Calculations on PbFe(SeO4)2 (C2/m, #12) with r²SCAN+U yield a magnitude of the spin contribution to the iron magnetic moment in the presence of SOC of 3.44 μ_B.
With DFT-r2SCAN, we obtain for intermetallic LaTa2Fe3 (P4/mmm, #123) a magnitude of the spin contribution to the lanthanum magnetic moment in the presence of SOC of 0.16 μ_B and a net μ_spin (SOC) of 1.67 μB per formula unit.
Calculations on Ni3Pt (Imm2) with DFT-r2SCAN yield a magnitude of the spin contribution to the nickel magnetic moment in the presence of SOC of 0.84 μ_B, a magnitude of the spin contribution to the platinum magnetic moment in the presence of SOC of 0.34 μ_B and a net μ_spin (SOC) of 2.63 μB per formula unit.
Calculations on silver bismuth fluoride (AgBiF5) (C2/c, #15) with DFT-r2SCAN yield a magnitude of the spin contribution to the silver magnetic moment in the presence of SOC of 0.48 μ_B.
With DFT-r2SCAN, we obtain for sodium protactinium neptunium oxide (NaPaNp2O8) (C2, #5) a magnitude of the spin contribution to the neptunium magnetic moment in the presence of SOC of 1.63 μ_B.
Calculations on intermetallic HfCo2Zn (Fm-3m, #225) with DFT-r2SCAN yield a magnitude of the spin contribution to the cobalt magnetic moment in the presence of SOC of 1.17 μ_B.
With r²SCAN+rVV10, we obtain for potassium mercury palladium bromide (KHg2PdBr8) (P-1, #2) a magnitude of the spin contribution to the palladium magnetic moment in the presence of SOC of 0.48 μ_B.
Calculations on intermetallic Fe5Pt3 (C2/m, #12) with DFT-r2SCAN yield a magnitude of the spin contribution to the iron magnetic moment in the presence of SOC of 3.17 μ_B, a magnitude of the spin contribution to the platinum magnetic moment in the presence of SOC of 0.40 μ_B and a net μ_spin (SOC) of 16.42 μB per formula unit.
With DFT-r2SCAN, we obtain for intermetallic HfCoCuAl (F-43m, #216) a magnitude of the spin contribution to the cobalt magnetic moment in the presence of SOC of 1.38 μ_B.
Calculations on rubidium nickel osmium oxide (Rb2NiOs3O12) (C2, #5) with DFT-r2SCAN yield a magnitude of the spin contribution to the nickel magnetic moment in the presence of SOC of 1.39 μ_B and a magnitude of the spin contribution to the osmium magnetic moment in the presence of SOC of 0.15 μ_B.
Calculations on intermetallic HfFe4Ni15 (P4/mmm, #123) with DFT-r2SCAN yield a magnitude of the spin contribution to the iron magnetic moment in the presence of SOC of 3.23 μ_B and a net μ_spin (SOC) of 21.17 μB per formula unit.
With r²SCAN+rVV10, we obtain for iron molybdenum telluride (FeMo2Te4) (P1, #1) a magnitude of the spin contribution to the iron magnetic moment in the presence of SOC of 2.40 μ_B.
Calculations on hafnium titanium telluride (HfTiTe3) (P2_1/m, #11) with r²SCAN+rVV10 yield a magnitude of the spin contribution to the titanium magnetic moment in the presence of SOC of 0.87 μ_B.
Calculations on intermetallic NiIr (Pmma, #51) with DFT-r2SCAN yield a magnitude of the spin contribution to the nickel magnetic moment in the presence of SOC of 0.00 μ_B.
With r²SCAN+U, we obtain for rubidium copper plutonium fluoride (Rb2Cu3PuF12) (P-1, #2) a magnitude of the spin contribution to the copper magnetic moment in the presence of SOC of 0.75 μ_B, a magnitude of the spin contribution to the plutonium magnetic moment in the presence of SOC of 3.36 μ_B and a net μ_spin (SOC) of 2.86 μB per formula unit.
Calculations on barium indium neptunium oxide (Ba3In2NpO9) (P-3m1, #164) with r²SCAN+U yield a magnitude of the spin contribution to the neptunium magnetic moment in the presence of SOC of 0.97 μ_B.
Calculations on lithium barium neptunium selenide (LiBaNpSe3) (Cmcm, #63) with r²SCAN+rVV10 yield a magnitude of the spin contribution to the neptunium magnetic moment in the presence of SOC of 3.58 μ_B and a net μ_spin (SOC) of 3.88 μB per formula unit.
With DFT-r2SCAN, we obtain for TaNb3S6 (P6322) a magnitude of the spin contribution to the tantalum magnetic moment in the presence of SOC of 0.84 μ_B.
With r²SCAN+U, we obtain for BaYbFe4O7 (P21) a magnitude of the spin contribution to the ytterbium magnetic moment in the presence of SOC of 0.72 μ_B and a net μ_spin (SOC) of 0.09 μB per formula unit.
With DFT-r2SCAN, we obtain for Th3P4-type U3As4 a magnitude of the spin contribution to the uranium magnetic moment in the presence of SOC of 1.87 μ_B, a magnitude of the spin contribution to the arsenic magnetic moment in the presence of SOC of 0.15 μ_B and a net μ_spin (SOC) of 5.68 μB per formula unit.
With r²SCAN+U, we obtain for Sr3CrTa2O9 (P-3m1) a magnitude of the spin contribution to the chromium magnetic moment in the presence of SOC of 2.22 μ_B and a net μ_spin (SOC) of 2.04 μB per formula unit.
With DFT-r2SCAN, we obtain for NaYbP2O7 (P21/c) a magnitude of the spin contribution to the ytterbium magnetic moment in the presence of SOC of 0.87 μ_B and a net μ_spin (SOC) of 0.92 μB per formula unit.
With DFT-r2SCAN, we obtain for cerium neptunium oxide (CeNp3O8) (Cmmm, #65) a magnitude of the spin contribution to the cerium magnetic moment in the presence of SOC of 0.19 μ_B, a magnitude of the spin contribution to the neptunium magnetic moment in the presence of SOC of 2.51 μ_B and a net μ_spin (SOC) of 8.59 μB per formula unit.
Calculations on cerium thorium selenide (CeThSe2) (I4_1/amd, #141) with r²SCAN+rVV10 yield a magnitude of the spin contribution to the cerium magnetic moment in the presence of SOC of 0.99 μ_B.
With DFT-r2SCAN, we obtain for LiAgNp2O2Te2 (P-4m2, #115) a magnitude of the spin contribution to the neptunium magnetic moment in the presence of SOC of 3.22 μ_B.
With DFT-r2SCAN, we obtain for intermetallic WCr2Al (Imm2, #44) a magnitude of the spin contribution to the tungsten magnetic moment in the presence of SOC of 0.71 μ_B.
Calculations on Ca2ScUS6 (P21/c) with DFT-r2SCAN yield a magnitude of the spin contribution to the uranium magnetic moment in the presence of SOC of 1.07 μ_B.
Calculations on CmHAt2 (P6_3/mmc, #194) with r²SCAN+rVV10 yield a magnitude of the Cm spin magnetic moment with spin-orbit coupling of 6.26 μ_B.
Calculations on Co2TeO3 (C2/c, #15) with r²SCAN+U yield a magnitude of the spin contribution to the cobalt magnetic moment in the presence of SOC of 2.44 μ_B.
With DFT-r2SCAN, we obtain for CmPd3 (Pm-3m, #221) a magnitude of the Cm spin magnetic moment with spin-orbit coupling of 6.58 μ_B.
With r²SCAN+rVV10, we obtain for cesium rhenium chloride (Cs3ReCl8) (P6_3mc, #186) a magnitude of the spin contribution to the rhenium magnetic moment in the presence of SOC of 1.29 μ_B and a net μ_spin (SOC) of 1.93 μB per formula unit.
Calculations on Rb4PuO5 (I4) with DFT-r2SCAN yield a magnitude of the spin contribution to the plutonium magnetic moment in the presence of SOC of 1.67 μ_B.